formula	symmetry	system	method	remark	result
WC-type zirconium monotelluride	-	-	r2SCAN+SOC	-	mean density of states in a window of roughly ±0.4 eV centred on E_F 0.224 states/eV per atom
trigonal Au₄Ag₅InSn₂	P3m1	neutral gold vacancy (VAu) (site 1 of 4), 48-atom cell	HSE06	-	mean density of states in a window of roughly ±0.4 eV centred on E_F 0.274 states/eV per atom
cubic Ca₂ZnSi	Fm-3m	-	MS-PBEl	-	mean density of states in a window of roughly ±0.4 eV centred on E_F 0.273 states/eV per atom
HfSnPt2Se8	C2/m	-	r2SCAN	-	mean density of states in a window of roughly ±0.4 eV centred on E_F 0.184 states/eV per atom
ScFeGe	P4/nmm	Cr substituting for Fe, 1 in 8	HSE12	-	mean density of states in a window of roughly ±0.4 eV centred on E_F 0.272 states/eV per atom; spin polarisation near the Fermi level -18.30 %; total spin magnetic moment of the cell 24.03 μB; maximum spin magnetic moment on a single atom 3.258 μB
Sc6IrTe2	P31m	-	GAM	-	mean density of states in a window of roughly ±0.4 eV centred on E_F 0.997 states/eV per atom
tetragonal TiNi₈	I4/mmm	-	r2SCAN	-	mean density of states in a window of roughly ±0.4 eV centred on E_F 0.896 states/eV per atom; spin polarisation near the Fermi level -58.96 %; maximum spin magnetic moment on a single atom 0.500 μB
rhombohedral silver gallium telluride	R3m	antimony incorporated on the tellurium sublattice (SbTe) (next to 1 Ag and 3 Ga), 1 in 14	r2SCAN	-	mean density of states in a window of roughly ±0.4 eV centred on E_F 0.208 states/eV per atom
trigonal ZnNbF₆	P312	neutral oxygen interstitial (Oᵢ), 24-atom cell	TM	-	mean density of states in a window of roughly ±0.4 eV centred on E_F 0.561 states/eV per atom
rhombohedral antimony	R-3m	titanium at a substitutional site (TiSb), 1 in 32	r2SCAN	-	mean density of states in a window of roughly ±0.4 eV centred on E_F 0.425 states/eV per atom
triclinic TaNbAsP	P1	neutral arsenic antisite on the phosphorus site (AsP) (site 1 of 2), 24-atom cell	PBEsol	-	mean density of states in a window of roughly ±0.4 eV centred on E_F 0.214 states/eV per atom
monoclinic SnHfNb₂S₈	P2/m	neutral sulfur vacancy (VS) (next to 1 Hf and 2 Nb), 24-atom cell	rVV10	-	mean density of states in a window of roughly ±0.4 eV centred on E_F 0.400 states/eV per atom
monoclinic Ag₂CuAl	C2/m	-	HSE06	-	mean density of states in a window of roughly ±0.4 eV centred on E_F 0.256 states/eV per atom
orthorhombic Mg₄La₂IrCu	Amm2	neutral oxygen interstitial (Oᵢ), 24-atom cell	PBEsol	-	mean density of states in a window of roughly ±0.4 eV centred on E_F 0.559 states/eV per atom
hexagonal Sr₇Au₃	P6₃mc	barium incorporated on the strontium sublattice (BaSr) (site 1 of 3), 7.14% Ba	PBEsol	-	mean density of states in a window of roughly ±0.4 eV centred on E_F 0.828 states/eV per atom
V2TaNb2C5	C2/m	neutral C vacancy (next to 2 Nb and 4 V), 30-atom cell	PBEsol	-	mean density of states in a window of roughly ±0.4 eV centred on E_F 0.470 states/eV per atom
tetragonal Pd₅AuIn₂	I4/mmm	-	MGGAC	doubtful	mean density of states in a window of roughly ±0.4 eV centred on E_F 0.408 states/eV per atom
orthorhombic CaCo₂Ga₃	Cmcm	cadmium incorporated on the gallium sublattice (CdGa) (9-fold site), 1 in 12	PBEsol	-	mean density of states in a window of roughly ±0.4 eV centred on E_F 0.729 states/eV per atom
monoclinic Ti₆PtNiSi₈	Pm	neutral platinum antisite on the silicon site (PtSi) (site 4 of 8), 32-atom cell	optB86b-vdW	-	mean density of states in a window of roughly ±0.4 eV centred on E_F 0.647 states/eV per atom
TaMo3	P4/nmm	Zr substituting for Ta, 1 in 8	PBEsol	-	mean density of states in a window of roughly ±0.4 eV centred on E_F 0.483 states/eV per atom
hexagonal TaW₂MoSe₈	P-6m2	neutral lithium interstitial (Liᵢ), 36-atom cell	OFR2	-	mean density of states in a window of roughly ±0.4 eV centred on E_F 0.372 states/eV per atom
tetragonal LaRhPF	P4/nmm	-	r2SCAN+D3(BJ)-ATM+SOC	-	mean density of states in a window of roughly ±0.4 eV centred on E_F 0.457 states/eV per atom
cubic Sr₃AlO	Pm-3m	neutral hydrogen interstitial (Hᵢ), 40-atom cell	LDA	-	mean density of states in a window of roughly ±0.4 eV centred on E_F 0.632 states/eV per atom
tetragonal Al₅N₄P	I-4m2	neutral aluminum vacancy (VAl) (site 3 of 3), 50-atom cell	r2SCAN	-	mean density of states in a window of roughly ±0.4 eV centred on E_F 0.148 states/eV per atom
tetragonal Ba₃PbCu₄Te₈	I4mm	-	OFR2	-	mean density of states in a window of roughly ±0.4 eV centred on E_F 0.288 states/eV per atom
tetragonal MnV₂Co₄Ga	I4mm	-	GAM	-	mean density of states in a window of roughly ±0.4 eV centred on E_F 0.693 states/eV per atom; spin polarisation near the Fermi level 43.76 %; maximum spin magnetic moment on a single atom 3.360 μB
hexagonal Hf₆CuGa₂	P-62m	neutral gallium vacancy (VGa), 27-atom cell	HSE06	-	mean density of states in a window of roughly ±0.4 eV centred on E_F 0.643 states/eV per atom
orthorhombic TaSi₃C₄	Amm2	neutral lithium interstitial (Liᵢ), 32-atom cell	r2SCAN	-	mean density of states in a window of roughly ±0.4 eV centred on E_F 0.249 states/eV per atom
triclinic Y₃Au₇Ga₄	P-1	neutral gold vacancy (VAu) (next to 6 Au, 2 Ga and 4 Y), 28-atom cell	r2SCAN+SOC	doubtful: a label or description may not fit the structure that was computed	mean density of states in a window of roughly ±0.4 eV centred on E_F 0.426 states/eV per atom
tetragonal Nb₂Sn	I4/mmm	-	PBEsol	-	mean density of states in a window of roughly ±0.4 eV centred on E_F 0.557 states/eV per atom
rhombohedral Sc₄RhPdGa₂	R-3m	neutral rhodium vacancy (VRh), 32-atom cell	r2SCAN	-	mean density of states in a window of roughly ±0.4 eV centred on E_F 0.571 states/eV per atom
orthorhombic Ti₂Ir₂SiGe	Pmn2₁	-	LDA	-	mean density of states in a window of roughly ±0.4 eV centred on E_F 0.670 states/eV per atom